DFT-r2SCAN predicts that S at the Σ9 symmetric tilt boundary with GB plane (114) and tilt axis [1-10] in bcc W (one segregated atom for every 0.85 nm² of boundary) (remark: not checked against measurements) has a surface binding energy of the solute relative to a substitutional site in bulk W, negative for binding, at the most stable site on either fracture surface of -6.32 eV.